At the rev-vdW-DF2 level, SiH₃Cl* → SiH₃* + Cl* on O-precovered, Si-terminated Mo₃Si(110) (17.0 O/nm²) (1.35 nm² surface supercell) (remark: the layer has a lower arrangement that the search missed; the barrier may be too high, as the path starts above the reactants' lowest state; the surface itself rearranges; counts from the reactant's rearranged layer; the top may be too high, as its layer is in a higher form than the reactant's; the search may have missed a lower arrangement of the layer; may include a further rebuilding of the surface) shows a Si-Cl distance in the transition state (breaking bond) of 2.42 Å, a magnitude of the transition state's imaginary frequency (rigid slab) of 151 cm-1, a net Bader charge on the adsorbate in the transition state of -0.08 e and a zero-point correction to the forward barrier of 0.00 eV.